formula; system; functional; remark; result
bare Cu(111); "reaction Ru(tmm)(CO)3 → Ru(tmm)(CO)2* + CO* (Ru(tmm)(CO)3 = tricarbonyl(trimethylenemethane)ruthenium) at a full inhibitor layer of imidazole (bound by imidazole → C3H3N2* + ½ H2; 6.1 per nm²), 1.48 nm² cell, gas at 10 Pa"; transition-state theory on optB88-vdW//r2SCAN+rVV10; "not checked against measurements; a higher saddle may lie on the way; a product has no bond to the surface, and might desorb; a surface atom is drawn up, over an unknown barrier; from a constrained structure, not a true saddle; the product can fall back, so it assumes a further step that takes 1 s; with estimated vibrations"; "log10 of the net rate per site in s⁻¹, ignoring competing reactions (150 °C) -25.6; log10 of the net rate per site in s⁻¹, ignoring competing reactions (250 °C) -23.2; log10 of the net rate per site in s⁻¹, ignoring competing reactions (350 °C) -21.6"
amorphous Al2O3 with 7.2 OH per 100 Å² of surface; "reaction MoF6 → MoF5* + F* at a full inhibitor layer of (dimethylamino)trimethylsilane (bound by SiMe3(NMe2) + H* → SiC3H9* + C2H7N; 2.7 per nm²), 1.11 nm² cell"; optB88-vdW//r2SCAN+rVV10; "not checked against measurements; one patch of a glass that a learned potential made; the slab has a lower form"; shift of the transition-state energy by the inhibitor (inhibited less uninhibited surface, each at its best site) 2.49 eV